Simulation summary

crystal & case & functional & remark & result \\
\hline
a-SiO2 (4.1 OH/nm²) & reaction O-H* + SiH3Cl → O-SiH3* + HCl, 1.45 nm² cell & ωB97M-V//r²SCAN+rVV10 with a CCSD(T) cluster correction & not checked against measurements; one patch of a glass that a learned potential made; the reference surface relaxed to a lower form; the slab has a lower form & reaction energy before product desorption, relative to the separated reactants -0.52 eV; reaction energy to the fully separated products, referenced to the separated reactants -0.19 eV; desorption energy of the gaseous by-product 0.34 eV \\
clean TiN(100) surface & reaction [C4H7O]* + HfCl4 → Cl* + [C4H7O]HfCl3* at a full inhibitor layer of butanal (bound by butanal → C4H7O* + ½ H2; 5.6 per nm²), 1.78 nm² cell & rev-vdW-DF2//r²SCAN+rVV10 & not checked against measurements; in the adsorbed product the ligand only bridges to the surface & reaction energy before product desorption, relative to the separated reactants 0.34 eV \\
AlN(10-10), with one NH2 on each top Al and one H on each top N & reaction N-H* + N-AlMeCl* → (N)2AlCl* + CH4 (later ligand exchange; following N-H* + AlMe2Cl → N-AlMeCl* + CH4; the grafted Al is bonded to one N and one NH2 of the surface), 0.93 nm² cell & ωB97M-V//r²SCAN+rVV10 & not checked against measurements & ΔE_rxn (separated products, best site found) 0.60 eV \\
a-HfO2 (6.7 OH/nm²) & reaction [C6H5S]* + HfCl4 → Cl* + [C6H5S]HfCl3 at a full inhibitor layer of benzenethiol (bound by PhSH + OH* → C6H5S* + H2O; 4.2 per nm²), 1.19 nm² cell & optB88-vdW//r²SCAN+rVV10 & not checked against measurements; in the adsorbed product the ligand only bridges to the surface; one patch of a glass that a learned potential made; other bonds change too & reaction energy before product desorption, relative to the separated reactants -0.77 eV \\
β-Si3N4(0001) with 6.0 OH and 6.0 NH per nm² & reaction O-H* + Hf(MeCp)2Me2 → O-Hf(MeCp)Me2* + MeCpH (Hf(MeCp)2Me2 = dimethylbis(methylcyclopentadienyl)hafnium), 1.50 nm² cell & optB88-vdW//r²SCAN+rVV10 & not checked against measurements; the slab has a lower form & reaction energy before product desorption, relative to the separated reactants -1.22 eV; reaction energy to the fully separated products, referenced to the separated reactants -0.59 eV; desorption energy of the gaseous by-product 0.62 eV \\
bond-breaking step that turns adsorbed SiHCl2 into adsorbed SiHCl plus chlorine adatom on Co/Si-terminated CoSi2(110) & - & RPBE//rev-vdW-DF2 & not checked against measurements & reaction energy for separately adsorbed reactants and products 0.09 eV \\
reaction H2* → 2 H* on Ru/Si-terminated CsCl-type RuSi(110) & - & RPBE//rev-vdW-DF2 & not checked against measurements & reaction energy for separately adsorbed reactants and products -0.05 eV \\
elementary step RhF4* + * → RhF3* + F* on Rh(111) & - & r²SCAN+rVV10//rev-vdW-DF2 & this method puts whole depositions too far uphill; the slab's lower magnetic state isn't used & reaction energy for separately adsorbed reactants and products 0.33 eV \\
elementary step WOF4* + * → WOF3* + F* on W(110) & - & rev-vdW-DF2 & this method puts whole depositions too far uphill & reaction energy for separately adsorbed reactants and products -0.76 eV \\
elementary step SiBr3I* → SiBr3* + I* on the Si-terminated (210) surface of TiSi (cell with b < c < a) & - & optB88-vdW//rev-vdW-DF2 & not checked against measurements & reaction energy for separately adsorbed reactants and products -1.90 eV \\
otherwise H-covered Si(001) with a (2×1) reconstruction & reaction Cl* + H* → HCl(g) (recombinative desorption) at neighbouring atoms of two dimers in one row (Si-Cl and Ge-H), 2.36 nm² cell & r²SCAN+rVV10 & not checked against measurements & reaction energy to the separated products 2.86 eV; ΔE(ads. products), pre-desorption reaction energy 2.67 eV; desorption energy of the gaseous product 0.19 eV \\
the reaction AlCl2F* → AlCl2* + F* on Al/Ir-terminated IrAl(110) & - & r²SCAN+rVV10//rev-vdW-DF2 & this method puts whole depositions too far uphill & reaction energy for separately adsorbed reactants and products 0.94 eV \\
surface reaction HCl* → Cl* + H* on the Si-terminated MnP-type RhSi(011) surface (axes b < a < c) & - & optB88-vdW//rev-vdW-DF2 & not checked against measurements & reaction energy for separately adsorbed reactants and products -1.38 eV \\
reaction Ti(N(CH3)2)3* → Ti(N(CH3)2)2* + N(CH3)2* on Al-terminated γ-TiAl(110) & - & RPBE//rev-vdW-DF2 & this method puts whole depositions too far uphill; may include the slab's own magnetism & reaction energy for separately adsorbed reactants and products -0.04 eV \\
*MoCl5 + *H → *MoCl4 + *HCl on Mo(110) & - & r²SCAN+rVV10//rev-vdW-DF2 & this method puts whole depositions too far uphill & reaction energy for separately adsorbed reactants and products 1.36 eV \\
the reaction Co(CH3C(O)CHC(CH2)O)(acac)* → Co(acac)* + CH3C(O)CHC(CH2)O* on Co(0001) & acac: acetylacetonate & RPBE//rev-vdW-DF2 & this method puts whole depositions too far uphill & reaction energy for separately adsorbed reactants and products 0.26 eV \\
OSG network (SiCOH) of composition Si32C16O48H32 whose bridging units are 25% CH2 & reaction Si-O + H2O → Si-OH + H-O of one molecule with one Si-O bond, at one 1.63 Å bond picked as typical, with the attacked Si bonded to 4 O, and the leaving O to 2 Si at an angle of 144° to the bond & PBE0-D3(BJ) on r²SCAN+rVV10 geometries & the same calculation in r2SCAN+rVV10 missed its lab check on reaction energies; the glass is a bond-switching model & reaction energy relative to the gas-phase molecule and the pristine glass (negative = exothermic) 0.67 eV \\
hydrogenated amorphous silicon carbonitride (SiCN:H) with 39% H (modelled as Si36N22C28H54) & reaction Si-H + H2 → Si-H + H2 of one molecule with one Si-H bond, at one 1.5 Å bond picked as typical, with the attacked Si bonded to 1 H, 1 N and 2 C, and the leaving H to 1 Si & r²SCAN+rVV10 & this method missed its lab check on reaction energies; the glass is a bond-switching model; an exchange, so it measures only a rearrangement of the glass & reaction energy (relative to the gas-phase molecule and pristine glass, by-product in the gas phase, negative if exothermic) 0.00 eV \\
reaction Mo(HN(CH3)2)(N(CH3)2)(NH)* → Mo(N(CH3)2)(NH)* + HN(CH3)2* on Mo/N-terminated β-Mo2N(001) & - & r²SCAN+rVV10//rev-vdW-DF2 & this method puts whole depositions too far uphill & reaction energy for separately adsorbed reactants and products -0.25 eV \\
clean Si(001)-(2×1) apart from the reaction site & reaction CH2* → CH* + H* (decomposition of an adsorbed fragment; the group's H moves to a surface Si atom that is bonded to its site) bridging neighbouring atoms of two dimers in one row (Si and Si), 2.36 nm² cell & HSE06-D3(BJ)//r²SCAN+rVV10 & not checked against measurements & ΔE to the best-site product found -0.13 eV \\
reaction Co(tmeda)Cl2* → Co(CH3N(CH3)CH2CHN(CH3)CH3)Cl2* + H* on Al/Co-terminated CoAl(110) & tmeda: tetramethylethylenediamine & optB88-vdW//rev-vdW-DF2 & this method puts whole depositions too far uphill & reaction energy for separately adsorbed reactants and products -0.45 eV \\
amorphous SiC:H dielectric whose H atomic fraction is 42% (represented by Si40C44H60) & reaction Si-CH3 + H2 → Si-H + CH4 of one molecule with one Si-CH3 bond, at one 1.86 Å bond picked as typical, with the attacked Si bonded to 4 C, and the leaving C to 3 H and 1 Si at angles of 107°, 113° and 114° to the bond & PBE0-D3(BJ) on r²SCAN+rVV10 geometries & the same calculation in r2SCAN+rVV10 missed its lab check on reaction energies; the glass is a bond-switching model & reaction energy (relative to the gas-phase molecule and pristine glass, by-product in the gas phase, negative if exothermic) -0.22 eV \\
elementary step CH3NHCHCH2* + * → CH3NHCCH2* + H* on Ru(0001) & - & r²SCAN+rVV10//rev-vdW-DF2 & not checked against measurements & reaction energy for separately adsorbed reactants and products -0.36 eV \\
elementary step Rh(C2H4)F5* → RhF5* + C2H4* on RhAl(110) with mixed Al/Rh termination & - & RPBE//rev-vdW-DF2 & this method puts whole depositions too far uphill & reaction energy for separately adsorbed reactants and products -1.07 eV \\